Calculated properties

Formula  Symmetry  System  Functional  Remark  Result
amorphous oxide with a metal composition of In:Ga:Zn = 3:1:1  -  O atom (neighbours Ga at 1.90 Å (which has 4 O), In at 2.09 Å (5 O), In at 2.22 Å (6 O), In at 2.43 Å (6 O); 2.0 Å from the defect) at an O vacancy (charge +2; the missing O was bonded to 2 In and 1 Ga; nearest metals Ga at 1.7 Å, In at 2.1 Å, In at 2.3 Å, In at 3.2 Å and Ga at 3.3 Å)  r2SCAN ΔSCF  not checked against measurements; a learned potential made the glass; without the cell's charged background, about 0.2 eV higher per unit of positive charge  E$_B$(O 1s) − ⟨E$_B$(O 1s, defect-free film)⟩ 0.78 eV
amorphous indium gallium oxide with an atomic In:Ga ratio of 2:1  -  O atom (of a hydroxyl; neighbours Ga at 1.89 Å (which has 4 O), In at 2.33 Å (6 O), In at 2.35 Å (6 O); H at 1.003 Å; 1.0 Å from the defect) at interstitial H (charge +1; as a hydroxyl; nearest metals Ga at 2.3 Å, In at 2.4 Å, Ga at 2.6 Å, In at 3.0 Å and In at 3.4 Å)  HSE06 ΔSCF on r2SCAN geometries  a learned potential made the glass; without the cell's charged background, about 0.2 eV higher per unit of positive charge  E$_B$(O 1s) − ⟨E$_B$(O 1s, defect-free film)⟩ 1.50 eV
amorphous oxide with a metal composition of In:Ga:Zn = 2:3:1  -  O atom (neighbours Ga at 1.89 Å (which has 4 O), In at 2.08 Å (6 O), In at 2.12 Å (6 O); 3.74 Å from the defect) at interstitial H (charge -1; as H on metal; nearest metals Ga at 1.9 Å, Ga at 2.0 Å, In at 2.0 Å, Zn at 2.6 Å and In at 3.3 Å)  HSE06 ΔSCF on r2SCAN geometries  not checked against measurements; a learned potential made the glass; usually not the lowest form at this charge; without the cell's charged background, about 0.2 eV higher per unit of positive charge  E$_B$(O 1s) − ⟨E$_B$(O 1s, defect-free film)⟩ -0.04 eV
hydroxylated monoclinic HfO$_2$ (-111) facet with 2.3 terminal OH and 2.3 μ-OH groups per nm²  -  O atom (in C6H19N3OTa; bonded to H and Ta, and to Hf of the surface; donating an H bond to O) of the adsorbed product of the step O-Ta(NMe2)4* + H2O → O-Ta(NMe2)3(OH)* + HNMe2 (earlier: Ta(NMe2)5 binds at O-H and loses NMe2 as HNMe2), coverage 0.76 per nm²  r2SCAN ΔSCF on r2SCAN+rVV10 geometries  not checked against measurements; the product may have lower forms  O 1s CLS relative to O coordinated to 2 H in an isolated H$_2$O molecule -3.44 eV; initial-state contribution to the O 1s core-level shift relative to O bonded to 2 H in gas-phase H$_2$O 0.30 eV; O 1s final-state shift (screening part only) vs. O bonded to 2 H in H$_2$O(g) -3.74 eV
monoclinic HfO2(001) on amorphous SiO2  -  O atom (bonded to 1 H at 0.98 Å and 2 Hf at 2.04 to 2.17 Å; bonded to the added H; 0.7 Å into the monoclinic HfO2 from the interface) at interstitial H (charge +1; 0.2 Å into the monoclinic HfO2 from the interface) in a stack  HSE06 ΔSCF  atoms' shifts narrowly missed their lab check; one small model of the interface  ΔBE of O 1s (reference: mean line inside monoclinic HfO$_2$, defect absent) 1.85 eV
Hf$_{0.5}$Zr$_{0.5}$O$_2$/SiO$_2$ gate stack on Si(001)  -  O atom (bonded to 3 Si at 1.77 to 1.82 Å; 4.4 Å from the defect's centre; at the Si/SiO2 interface at the channel's lower face) at an O vacancy (charge +2; 2.3 Å into the amorphous SiO2 from the SiO2/Hf0.5Zr0.5O2 interface nearest the channel's lower face) in a stack  PBEsol ΔSCF on HSE06 geometries  atoms' shifts narrowly missed their lab check; one small model of the interface; includes a wider rearrangement of the stack; atoms move off their sites  XPS binding-energy shift of O 1s from the same atom's defect-free value 1.90 eV; O 1s chemical shift due to initial-state effects, relative to the same atom in the defect-free system 2.04 eV; final-state contribution to the O 1s core-level shift relative to the same atom without the defect -0.14 eV
clean (110) surface of molybdenum  -  O atom (bonded to W, and to 3 Mo of the surface) of intact adsorbed WOCl4, coverage 0.89 per nm²  r2SCAN ΔSCF on r2SCAN+rVV10 geometries  not checked against measurements; partly dissociated, with a bond stretched by over 18%; at best metastable, as a reacted form is lower  ΔBE(O 1s) vs. O bonded to W in WOCl$_4$(g) (adsorbate-free surface work function Φ added) -3.43 eV; O 1s BE shift, initial-state part (adsorbate-free surface WF added, reference: O bonded to W in gas-phase WOCl$_4$) -0.77 eV; electronic relaxation part of the work-function-corrected oxygen 1s XPS shift vs. O attached to W in WOCl$_4$ vapour (Φ of the adsorbate-free surface added) -2.66 eV
amorphous gallium zinc oxide with an atomic Ga:Zn ratio of 2:1  -  O atom (neighbours Ga at 1.80 Å (which has 4 O), Ga at 1.85 Å (3 O), Zn at 1.92 Å (4 O); 2.8 Å from the defect) at an O vacancy holding one H (charge -1; as H on metal; the missing O was bonded to 3 Ga; nearest metals Ga at 1.6 Å, Ga at 1.7 Å, Ga at 2.2 Å, Zn at 3.3 Å and Ga at 3.5 Å)  LAK ΔSCF on r2SCAN geometries  not checked against measurements; a learned potential made the glass; metals trap two of the electrons; without the cell's charged background, about 0.2 eV higher per unit of positive charge  E$_B$(O 1s) − ⟨E$_B$(O 1s, defect-free film)⟩ -0.51 eV
SiO$_2$ film on the Si(110) substrate  -  O atom (bonded to 1 Si at 1.61 Å and 1 As at 1.77 Å with an angle of 150°; bonded to the added As; 1.9 Å into the amorphous SiO2 from the interface) at a Si dangling bond (backed by two O and one Si) with As in place of the Si (charge 0; 1.5 Å into the amorphous SiO2 from the interface) in a stack  HSE06 ΔSCF  atoms' shifts narrowly missed their lab check; one small model of the interface  ΔE$_B$(O 1s) referenced to the average line position inside the a-SiO$_2$ layer without the defect -1.28 eV
a-HfO$_2$ on a-InGaZnO$_4$  -  O atom (bonded to 1 Ga at 1.84 Å and 2 In at 2.12 to 2.17 Å; 5.5 Å from the defect's centre; 3.4 Å into the amorphous InGaZnO4 from the other interface) at an O vacancy (charge 0; 6.5 Å into the amorphous InGaZnO4 from the interface) in a stack  r2SCAN ΔSCF on HSE06 geometries  atoms' shifts narrowly missed their lab check; one small model of the interface  ΔE$_B$(O 1s) referenced to the average line position inside the a-InGaZnO$_4$ layer without the defect -0.04 eV
clean InAs(110)  -  O atom (in OH; bonded to H, and to In of the surface) of the adsorbed product of the step H2O → OH* + H* (H2O dissociates at a bond to H), coverage 0.64 per nm²  r2SCAN ΔSCF on r2SCAN+rVV10 geometries  not checked against measurements; the product may have lower forms  O 1s CLS relative to O coordinated to 2 H in an isolated H$_2$O molecule -5.42 eV; initial-state contribution to the O 1s core-level shift relative to O bonded to 2 H in gas-phase H$_2$O -1.32 eV; O 1s final-state shift (screening part only) vs. O bonded to 2 H in H$_2$O(g) -4.10 eV
β-Si$_3$N$_4$(10-10) surface with 4.5 NH$_2$ and 4.5 NH groups per nm²  -  O atom (in CHO2; bonded to C; accepting an H bond from N) of the adsorbed product of the step NH2* + HCOOH → O2CH* + NH3, coverage 0.76 per nm²  r2SCAN ΔSCF on r2SCAN+rVV10 geometries  not checked against measurements; the product may have lower forms; less sure, as electrons probably drifted into a level that the hole pulls down  O 1s BE shift (reference: O attached to C in HCOOH vapor) -2.28 eV; final-state relaxation contribution to the O 1s chemical shift from oxygen bonded to carbon in the free HCOOH molecule -1.73 eV
HfO$_2$/SiO$_2$ gate stack on Si(001)  -  O atom (bonded to 1 Si at 1.62 Å and 1 Sb at 2.01 Å with an angle of 148°; bonded to the added Sb; 0.1 Å into the amorphous SiO2 from the Si/SiO2 interface at the channel's upper face) at a Si dangling bond (backed by two Si and one O) with Sb in place of the Si (charge 0; 0.3 Å into the Si from the Si/SiO2 interface at the channel's upper face) in a stack  r2SCAN ΔSCF on HSE06 geometries  atoms' shifts narrowly missed their lab check; one small model of the interface  O 1s CLS vs. the average BE in the interior of the defect-free a-SiO$_2$ layer atop the channel -1.90 eV
HfO$_2$ film on the Si(001) substrate  -  O atom (bonded to 3 Hf at 2.03 to 2.28 Å; 2.4 Å from the defect's centre; 2.8 Å into the amorphous HfO2 from the interface) at an O vacancy (charge 0; 2.7 Å into the amorphous HfO2 from the interface) in a stack  PBEsol ΔSCF on HSE06 geometries  atoms' shifts narrowly missed their lab check; one small model of the interface  XPS binding-energy shift of O 1s from the same atom's defect-free value 0.11 eV; O 1s chemical shift due to initial-state effects, relative to the same atom in the defect-free system 0.23 eV; final-state contribution to the O 1s core-level shift relative to the same atom without the defect -0.12 eV
amorphous indium zinc oxide with an atomic In:Zn ratio of 1:3  -  O atom (of a hydroxyl; neighbours Zn at 2.12 Å (which has 4 O), In at 2.21 Å (6 O), In at 2.27 Å (4 O); H at 0.969 Å; 0.97 Å from the defect) at an O vacancy holding two H (charge +2; as one H on metal and a hydroxyl; the missing O was bonded to 1 In and 3 Zn; nearest metals In at 1.9 Å, Zn at 2.2 Å, Zn at 2.2 Å, Zn at 2.3 Å and In at 3.3 Å)  LAK ΔSCF on r2SCAN geometries  a learned potential made the glass; without the cell's charged background, about 0.2 eV higher per unit of positive charge  E$_B$(O 1s) − ⟨E$_B$(O 1s, defect-free film)⟩ 2.20 eV
amorphous gallium zinc oxide with an atomic Ga:Zn ratio of 5:1  -  O atom (neighbours Ga at 1.85 Å (which has 4 O), Ga at 1.91 Å (5 O), Ga at 2.00 Å (5 O)), defect-free, quenched sample 4  HSE06 ΔSCF on r2SCAN geometries  not checked against measurements; a learned potential made the glass  E$_B$(O 1s) − ⟨E$_B$(O 1s, defect-free film)⟩ -0.23 eV
amorphous indium gallium oxide with an atomic In:Ga ratio of 1:5  -  O atom (neighbours Ga at 1.87 Å (which has 4 O), Ga at 1.91 Å (3 O), In at 2.20 Å (6 O); 1.95 Å from the defect) at an O vacancy holding one H (charge -1; as H on metal; the missing O was bonded to 3 Ga; nearest metals Ga at 1.6 Å, Ga at 1.8 Å, Ga at 2.5 Å, Ga at 3.4 Å and Ga at 3.6 Å)  HSE06 ΔSCF on r2SCAN geometries  not checked against measurements; a learned potential made the glass; metals trap two of the electrons, and in HSE06 such forms are almost never as stable as charge +1; without the cell's charged background, about 0.2 eV higher per unit of positive charge  E$_B$(O 1s) − ⟨E$_B$(O 1s, defect-free film)⟩ -0.99 eV
hydroxylated α-cristobalite SiO$_2$(101) (single silanols, 4.9 OH/nm²)  -  O atom (in C3H9O5Si; bonded to C and Si; accepting an H bond from O; one of 2 alike) of the adsorbed product of the step O-SiMe(OMe)2* + O3 → O-Si(OMe)2(OOOMe)* (earlier: SiMe(OMe)3 binds at O-H and loses OMe as MeOH), coverage 0.61 per nm²  HSE06 ΔSCF on r2SCAN+rVV10 geometries  not checked against measurements; the product may have lower forms  core-level O 1s binding-energy shift (relative to O bonded to C and Si in gaseous SiMe(OMe)3) 0.71 eV
beta-Ga2O3  C2/m  F on O's site next to Mg on Ga's site, charge 0, on the O site with 3 Ga at 1.84 to 1.94 Å and the Ga site with 6 O at 1.94 to 2.07 Å, atom: O with 2 Ga at 1.80 to 1.91 Å and 1 Mg at 2.00 Å, 2.0 Å from the defect  r2SCAN ΔSCF  such values missed their lab check  O 1s core-level shift relative to the same site in the perfect crystal -0.56 eV; O 1s binding energy minus its site-averaged value in the defect-free lattice -0.78 eV; O 1s initial-state CLS vs. the equivalent site in defect-free bulk -0.70 eV; final-state term of the O 1s CLS (referenced to the equivalent site in the defect-free bulk) 0.14 eV
Al$_2$O$_3$ (amorphous) on Ga$_2$O$_3$(-201) (β phase)  -  O atom (bonded to 3 Al at 1.76 to 2.04 Å; 1.7 Å from the defect's centre; 3.5 Å into the amorphous Al2O3 from the interface) at an O vacancy (charge +2; 1.9 Å into the amorphous Al2O3 from the interface) in a stack  r2SCAN ΔSCF on HSE06 geometries  atoms' shifts narrowly missed their lab check; one small model of the interface; the glass has partly ordered  XPS binding-energy shift of O 1s from the same atom's defect-free value 1.72 eV
B1 magnesium oxide  -  oxygen vacancy neighboring a sodium-for-magnesium substitution, charge +1, atom: O with 5 Mg at 2.01 to 2.09 Å and 1 Na at 2.17 Å, 2.2 Å from the defect  PBEsol ΔSCF on r2SCAN geometries  such values missed their lab check  ΔBE(O 1s) vs. defect-free bulk -0.13 eV
amorphous indium zinc oxide with an atomic In:Zn ratio of 1:1  -  O atom (neighbours Zn at 1.99 Å (which has 4 O), In at 2.10 Å (6 O), In at 2.23 Å (6 O), In at 2.28 Å (5 O)), defect-free, quenched sample 5  r2SCAN ΔSCF  not checked against measurements; a learned potential made the glass  E$_B$(O 1s) − ⟨E$_B$(O 1s, defect-free film)⟩ -0.01 eV
gaseous tert-butanol (tBuOH)  -  O atom (bonded to H and C), isolated molecule  CCSD(T) with a fixed core hole on r2SCAN+rVV10 geometries  -  O 1s CLS relative to O coordinated to 2 H in an isolated H$_2$O molecule -1.46 eV
amorphous Ga-Zn oxide (Ga:Zn = 1:2)  -  O atom (neighbours Ga at 1.83 Å (which has 4 O), Zn at 1.88 Å (4 O), Zn at 1.92 Å (4 O); 3.75 Å from the defect) at an O vacancy (charge +2; the missing O was bonded to 1 Ga and 2 Zn; nearest metals Zn at 2.4 Å, Ga at 2.4 Å, Zn at 3.0 Å, Zn at 3.2 Å and Zn at 3.5 Å)  LAK ΔSCF on r2SCAN geometries  not checked against measurements; a learned potential made the glass; without the cell's charged background, about 0.2 eV higher per unit of positive charge  E$_B$(O 1s) − ⟨E$_B$(O 1s, defect-free film)⟩ -0.48 eV
a-ZrO$_2$ on a-SiO$_2$  -  O atom (bonded to 1 Si at 1.63 Å and 2 Zr at 2.20 to 2.26 Å; 4.5 Å from the defect's centre; 0.9 Å into the amorphous ZrO2 from the interface) at an O vacancy (charge 0; 3.1 Å into the amorphous SiO2 from the interface) in a stack  HSE06 ΔSCF  atoms' shifts narrowly missed their lab check; one small model of the interface  ΔE$_B$(O 1s) referenced to the average line position inside the a-ZrO$_2$ layer without the defect 0.81 eV
amorphous oxide with a metal composition of In:Ga:Zn = 1:1:4  -  O atom (neighbours Ga at 1.86 Å (which has 4 O), Zn at 2.07 Å (5 O), Zn at 2.09 Å (4 O), In at 2.25 Å (5 O)), defect-free, quenched sample 5  r2SCAN ΔSCF  not checked against measurements; a learned potential made the glass  E$_B$(O 1s) − ⟨E$_B$(O 1s, defect-free film)⟩ -0.09 eV
amorphous oxide with a metal composition of In:Ga:Zn = 1:2:1  -  O atom (neighbours Ga at 1.85 Å (which has 4 O), Zn at 1.92 Å (4 O), In at 2.06 Å (4 O); 3.03 Å from the defect) at an O vacancy (charge 0; the missing O was bonded to 1 In, 1 Ga and 1 Zn; nearest metals Ga at 1.7 Å, Zn at 1.7 Å, In at 2.9 Å, Ga at 3.1 Å and Ga at 3.2 Å)  HSE06 ΔSCF on r2SCAN geometries  not checked against measurements; a learned potential made the glass; includes a lasting rearrangement of the glass  E$_B$(O 1s) − ⟨E$_B$(O 1s, defect-free film)⟩ 0.67 eV
amorphous HfO2 between TiN(001) electrodes  -  O atom (bonded to 3 Hf at 2.04 to 2.13 Å; 2.0 Å from the defect's centre; 3.5 Å into the amorphous HfO2 from the electrode's outer plane) at interstitial H (1.6 Å into the amorphous HfO2 from the electrode's outer plane) in a stack  LAK ΔSCF on r2SCAN geometries  atoms' shifts narrowly missed their lab check; one small model of the interface; the stack has a lower, rebuilt form; includes a wider rearrangement of the stack; atoms move off their sites  XPS binding-energy shift of O 1s from the same atom's defect-free value -0.09 eV
amorphous oxide with a metal composition of In:Ga:Zn = 2:1:3  -  O atom (neighbours Ga at 1.99 Å (which has 5 O), Zn at 2.03 Å (4 O), Zn at 2.03 Å (4 O), In at 2.22 Å (5 O); 2.44 Å from the defect) at an O vacancy holding one H (charge +1; as H on metal; the missing O was bonded to 3 In and 1 Zn; nearest metals In at 2.0 Å, In at 2.1 Å, Zn at 2.5 Å, In at 2.6 Å and Zn at 3.2 Å)  LAK ΔSCF on r2SCAN geometries  not checked against measurements; a learned potential made the glass; without the cell's charged background, about 0.2 eV higher per unit of positive charge  E$_B$(O 1s) − ⟨E$_B$(O 1s, defect-free film)⟩ 0.02 eV
SiO2 on relaxed Si0.75Ge0.25(001)  -  O atom (bonded to 2 Si at 1.60 to 1.63 Å with an angle of 133°; 3.3 Å from the defect's centre; 1.3 Å into the amorphous SiO2 from the interface) at a Ge dangling bond (backed by three Si) (charge 0; spin moment 1 μB; 0.6 Å into the Si0.75Ge0.25 from the interface) in a stack  r2SCAN ΔSCF on HSE06 geometries  atoms' shifts narrowly missed their lab check; one small model of the interface; the alloy is an ordered stand-in; the mean of any spin-split line  XPS binding-energy shift of O 1s from the same atom's defect-free value -0.05 eV
unfunctionalized (0001) face of hexagonal La$_2$O$_3$  -  surface O atom (bonded to O and 4 La; 2.1 Å below the adsorbate-free surface's top heavy atom) beside reacted SF6 (split into F4S (on La) and 2 × F (on La)), coverage 0.83 per nm²  PBEsol ΔSCF on r2SCAN+rVV10 geometries  its lab check passed, but had no case like this; the substrate's O line converged slowly; other products may be lower; a little less sure, as it converged slowly  O 1s chemical shift referenced to the substrate's own O 1s line 2.93 eV
bixbyite In$_2$O$_3$ exposing an adsorbate-free (111) plane  -  O atom (bonded to H and C; donating an H bond to O) of intact adsorbed acetic acid, coverage 0.56 per nm²  r2SCAN ΔSCF on r2SCAN+rVV10 geometries  not checked against measurements; at best metastable, as a reacted form is lower  O 1s binding energy shift relative to O bonded to H and C in gas-phase AcOH -3.11 eV; initial-state O 1s core-level shift vs. O bonded to H and C in gas-phase AcOH -1.47 eV; screening part of the O 1s BE shift vs. the O with H and C neighbors in gaseous AcOH -1.64 eV